Calculated properties

Compound	System	Method	Remark	Result
HfO2 with the tetragonal P42/nmc structure	film constrained in plane to the (101) net of the polar phase, biaxially strained by +3%, in its own energetically favored orientation	DFT (LDA)	the same calculation in r2SCAN+rVV10 missed its lab check; the tetragonal cell is distorted, and is tetragonal only on average	energy relative to the polar Pca21 film 21.7 meV per formula unit
zinc and hafnium co-doped AlN, hexagonal BN-like polymorph with planarity enforced, 8.33% and 8.33% of cation sites respectively	on a wurtzite-phase (0001) template at -3% epitaxial strain, single quasirandom Al40Zn4Hf4N48 supercell	r2SCAN+rVV10	-	mean Bader charge of Al 2.52 e; mean Bader charge of Zn 1.09 e; mean Bader charge of Hf 2.32 e; mean Bader charge of N -2.38 e
amorphous In3GaZn2O8 capped with amorphous HfO2	added O atom (bonded to 3 Hf at 2.08 to 2.27 Å; 2.7 Å into the amorphous HfO2 from the interface) at interstitial O (charge -2; 2.7 Å into the amorphous HfO2 from the interface) in a stack	PBEsol ΔSCF on HSE06 geometries	atoms' shifts narrowly missed their lab check; one small model of the interface; includes a wider rearrangement of the stack; atoms move off their sites	core-level O 1s binding-energy shift (relative to the mean line inside the amorphous HfO2 without the defect) -0.46 eV; initial-state part of the O 1s shift (relative to the mean line inside the amorphous HfO2 without the defect) -0.34 eV; final-state (screening) part of the O 1s shift (relative to the mean line inside the amorphous HfO2 without the defect) -0.12 eV
amorphous In-Ga-Zn-O (In:Ga:Zn = 1:2:1)	Zn atom (bonded to 6 O at 1.99 to 2.36 Å), quenched structure 7, no defects	HSE06 on r2SCAN geometries	such values missed their lab check; a learned potential made the glass	quadrupole coupling C_Q of ⁶⁷Zn -22.0 MHz
amorphous tin zinc oxide (Sn:Zn = 1:1 in atomic ratio) with interstitial hydrogen	avg. over sites	DFT (r2SCAN)	a learned potential made the glass; not checked against measurements	lowest single-hop barrier (charge +1, the proton moves to another O) 0.64 eV
O vacancy with added H and NH2 near the interface of SiO2 on Si(001) (model 2)	d_int = 0.8 Å (in Si, from interface #1)	TASK	one site in one model; one charge is only metastable; a lower structure may be missing; the same calculation in HSE06 missed its lab check	transition level above valence band of Si (+2/0) -0.16 eV; transition level above valence band of Si (+1/0) -0.44 eV
aqueous cleavage of the Si-Si bond of SiH(OSiH3)(SiH3)-SiH3 (a cluster model of silicon's native oxide) by HF with H3O⁺	microsolvated by 3 additional H2O, c(preassociated etchant) = 1 mol/L, direct path without an adduct	ωB97M-V/C-PCM//B3LYP-D4	this method missed its lab check; the change with temperature is unreliable	log10 of the Eyring rate per bond in s⁻¹ (80 °C, 1 mol/L of preassociated etchant) -12.2
HCOOH* + F* → HCOO* + HF* on Pt(111)	-	optB88-vdW//rev-vdW-DF2	not checked against measurements	reaction energy (each species adsorbed separately) -0.59 eV
the reaction SiH3N(CH3)2* → N(CH3)2* + SiH3* on Si-terminated TaSi2(10-12) precovered with 7.9 Br per nm²	1.53 nm² cell	harmonic transition-state theory on r2SCAN+rVV10//rev-vdW-DF2	the same calculation in rev-vdW-DF2 missed its lab check on clean surfaces' barriers; the layer has a lower arrangement that the search missed; the saddle has no imaginary mode on a rigid slab; the surface itself rearranges; the layer rearranges into a higher form than its reference, and a lower one may exist; may include a further rebuilding of the surface; a lower path, on which other bonds change too, may exist; may be too fast, as any rise to the separated fragments isn't counted	log10 of the reaction probability per collision from the gas (300 °C, if the layer doesn't block it) -36.0
bare Ta(110)	C atom (bonded to H and 2 C, and to 2 Ta of the surface) of intact adsorbed acetylacetone (enol), coverage 0.81 per nm²	PBEsol ΔSCF on r2SCAN+rVV10 geometries	its lab check passed, but had no case like this	core-level C 1s binding energy (from the Fermi level, calibrated to one measured line) 284.41 eV
Si3N4(0001) (β phase, OH: 6.0 nm⁻², NH: 6.0 nm⁻²)	surface O atom (bonded to Si, and to Zr of the adsorbate; accepting an H bond from N; level with the adsorbate-free surface's top heavy atom) beside intact adsorbed ZrCl4, areal coverage of 0.67 per square nanometer	PBEsol ΔSCF on r2SCAN+rVV10 geometries	its lab check passed, but had no case like this; the surface is metastable, as it has a lower form; a bond of the surface opens	core-level O 1s binding energy (from the vacuum level of the adsorbate-free surface, calibrated to one measured line) 536.97 eV
gaseous ZnEt(OEt)	name: ethoxo(ethyl)zinc	binary-encounter-Bethe (BEB) theory on G0W0 levels//ωB97X-D3(BJ)	not checked against measurements	total electron-impact ionization cross section at 70 eV 16.5 Å²; total electron-impact ionization cross section at 100 eV 16.4 Å²; total electron-impact ionization cross section at 200 eV 13.7 Å²; total electron-impact ionization cross section at 500 eV 8.54 Å²; total electron-impact ionization cross section at 1000 eV 5.35 Å²